N12 gives the (110) surface of CoV (Pm-3m) (6.1 Å film) a mean density of states in a window of roughly ±0.2 eV centred on EF of 1.561 states/eV per atom, an electron spin polarization in an energy window around EF of 21.33 % and a maximum local spin moment of 1.083 Bohr magnetons.

HSE03 predicts that FrLiHgSe₂ (I4̄m2, No. 119) has a theoretical E_gap of 1.49 eV.

AM05 predicts that the (100) surface of Sc2Pd2Ga (Immm) (8.5 Å film) (remark: doubtful: it includes the strain energy of another functional's geometry) has an E_surf of 1.62 J m⁻².

BLYP gives RuZn4 (I4/m) a mean density of states in a window of roughly ±0.2 eV centred on EF of 0.417 states/eV per atom.

rMS-RPBEl gives a neutral iridium vacancy (VIr) in Sc₂IrNi₃ (R3̄m, No. 166) (24-atom supercell) a mean density of states in a window of roughly ±0.4 eV centred on EF of 0.867 states/eV per atom.

WC gives Cs2TeI4 (I4/mmm) an electron effective mass of 0.64 m_e.

GGA-PBEsol gives La2PtZn3Ga4 (P-4m2) a mean density of states in a window of roughly ±0.4 eV centred on EF of 0.456 states/eV per atom.

r²SCAN predicts that a germanium substitutional on gold (GeAu) in L10 AuCu (P4/mmm, No. 123) (25% Ge doping) has a mean density of states in a window of roughly ±0.4 eV centred on EF of 0.299 states/eV per atom.